Crystal, Space group, System, Theory, Remark, Result
V2Al3, C2/m, +2% uniaxial strain along [001], DFT (LDA), -, density of electronic states g(E) within roughly 0.2 eV on either side of the Fermi level 0.433 states/eV per atom
CuGaSiO4, Imma, -, DFT-PBEsol, without LO-TO splitting, highest phonon wavenumber at q = 0 (without LO–TO splitting) 856 cm^-1
BAl4PSb4, R3m, -, MACE-MPA-0 (machine-learned potential), -, minimum optical phonon frequency ω_min at the Γ point (imaginary modes negative) 38.89 cm^-1
cubic Mg2Sc6O (magnesium scandium oxide), "Fm-3m, cubic", -, DFT (LDA), -, density of electronic states g(E) within roughly 0.2 eV on either side of the Fermi level 1.065 states/eV per atom; G_VRH 45.29 GPa; Young's modulus E in the Hill approximation 112.1 GPa; elastic modulus C11 110.7 GPa; elastic modulus C12 51.46 GPa; elastic modulus C44 60.20 GPa
3R-TaSe2, R3m, +4.5% shear strain between [1-100] and [11-20], r²SCAN+D3(BJ), without LO-TO splitting, highest phonon wavenumber at q = 0 (without LO–TO splitting) 255 cm^-1
cubic intermetallic ScAlRu2, "Fm-3m, cubic", -, DFT-PBEsol, -, polycrystalline longitudinal sound velocity 6.037 km/s; polycrystalline shear wave velocity 3.135 km/s; elastic Debye temperature θ_D 428.4 K
tetragonal Ti3CN2, "I4/mmm, tetragonal", -, PBEsol+DMFT, -, largest long-lived d-shell local moment in the paramagnetic state 0.075 μ_B; instantaneous d-shell moment (maximum over sites) 1.476 μ_B; QP mass enhancement 1.143
CsCl-type MnPd, -, "+5.4% shear, axes [110] and [001]", MACE-MPA-0 (machine-learned potential), not the ground state, strain energy per atom 12.39 meV per atom; τ 4.846 GPa